When an O vacancy holding one H in amorphous InGaZnO4 (cooled at 270 K/ps) (mean over sites) is calculated with HISS (remark: a learned potential made the glass; not checked against measurements), the reaction energy of H2 gas with the vacancy to fill it, per H atom, charge 0 empty and +1 filled, Fermi level at the conduction band edge (CBM), negative if favorable is -0.22 eV and the reaction energy of H2 gas with the vacancy to fill it, per H atom, charge +2 empty and +1 filled, Fermi level at the conduction band edge (CBM), negative if favorable is -1.03 eV.